Crystal & Case & Functional & Remark & Vertical emission energy if radiative (hole capture at charge +1) [eV] & Vertical photoionization energy (hole release from charge +2) [eV] \\
\hline
bixbyite diindium trioxide & Tc-on-In substitution (TcIn), 6-fold O-coordinated In site, mean distance 2.19 Å, total magnetic moment 2 μB for q = +2 and 3 μB for q = +1, metastable configuration for q = +1 & HISS & the host also self-traps holes; such values missed their lab check & 0.59 & 3.18 \\